[LDA on r²SCAN+rVV10 geometries] unsupported (011) nanosheet comprising 8 cationic layers of orthorhombic Pca21-Hf0.5Zr0.5O2, polar axis along c, alternating Hf/Zr layers, substitution of 2 F for one O, 1 per face per 37 Å² cell, face polarity labels taken from the as-cut slab (remark: not checked against measurements; the film left that phase as it relaxed, and what it became depends on the search; the bare film is only metastable): energy of the exchange reaction between the bare film and HF, evolving H2O, per O replaced by 2 F (negative if exothermic) = -3.091 eV
[one-shot HSE06 on r²SCAN+rVV10 orbitals and geometries] suspended 5-cation-layer-thick membrane cut parallel to the (011) plane of polar orthorhombic HfO2 (Pmn2_1), indices based on a 3.4 × 5.1 × 3.8 Å cell, 1 HF uptake on each face per 43 Å² cell, faces named relative to the as-cut polar direction (remark: not checked against measurements; the film left that phase as it relaxed, and what it became depends on the search; rough, as the bare film leaves this phase): ΔE_ads per HF vs. the bare slab (exothermic if negative) = -2.025 eV
[one-shot HSE06 on r²SCAN+rVV10 orbitals and geometries] unsupported (011) nanosheet comprising 8 cationic layers of orthorhombic Pca21-ZrO2, c-axis polarization, 38 Å² cell, 1 H2O added to each surface, 1 H⁺ relocated from the positively poled to the negatively poled surface (remark: not checked against measurements; the bare film is only metastable): reaction energy per cell of the bare film taking up H2O (negative when exothermic) = -3.868 eV